Computed values

At the r²SCAN level, the MgCo2O4 (2 0 1) surface (Pnma) (no spin) shows a surface formation energy of 2.42 J/m2. According to r²SCAN+rVV10, the (001) surface of CdZn3Sb8 (P21) has a surface formation energy of 0.41 J/m2. At the r²SCAN+rVV10 level, the LuS2 (1 0 -1) surface (C2/m) shows a surface formation energy of 0.48 J/m2. According to r²SCAN, the KBaBi (1 1 1) surface (F-43m) (remark: may be polar) has a surface formation energy of 0.30 J/m2. At the r²SCAN level, the KLaW2O8 (1 0 1) surface (I-4) shows a surface formation energy of 0.71 J/m2. At the r²SCAN level, the (110) surface of Sc2Ni2GeTe (I-42d) (no spin) shows a surface formation energy of 1.50 J/m2. According to r²SCAN+rVV10, the (110) surface of BeIn6As4Se4 (F-43m) has a surface formation energy of 0.74 J/m2. According to r²SCAN, the WC-type VN (11-20) surface has a surface formation energy of 3.60 J/m2. At the r²SCAN level, the NbGe2 (1 1 1) surface (Cmcm) shows a surface formation energy of 0.85 J/m2. At the r²SCAN+rVV10 level, the In2Te (0001) surface (P-3m1) shows a surface formation energy of 0.46 J/m2. At the r²SCAN+rVV10 level, the ZnRh2Se4 (1 0 0) surface (Fd-3m) (another cut) (remark: may be polar) shows a surface formation energy of 1.04 J/m2. At the r²SCAN+D4 level, the Hg9Al2Ge4F24 (10-11) surface (P-3) (remark: perhaps lowered by a distortion) shows a surface formation energy of 0.35 J/m2. At the r²SCAN level, the Ni3PdO8 (02-21) surface (R-3m) (no spin) shows a surface formation energy of 1.59 J/m2. According to r²SCAN, the Ta3Mo4Re2Fe (2 1 5) surface (P4/mmm) has a surface formation energy of 3.26 J/m2. According to r²SCAN, the Li2Cu5S5 (10-17) surface (R3m) has a surface formation energy of 0.40 J/m2. According to r²SCAN, the Ca2CrRe2O12 (0 1 0) surface (Pba2) (no spin) has a surface formation energy of 0.32 J/m2.